{"formula": "polar orthorhombic (Pca21) ZrO2 with Er on 6.25% of the cation sites and compensating vacancies on 1.56% of the O sites", "case": "clamped to the polar phase's (111) plane at +2% biaxial strain, in its own lowest orientation, one quasi-random Zr30Er2O63 cell", "xc": "r²SCAN+rVV10", "ECN of Er": 6.4, "mean bond length around Er [Å]": 2.268, "ECN of Zr": 6.5, "mean bond length around Zr [Å]": 2.151, "ECN of O": 3.3, "mean bond length around O [Å]": 2.156}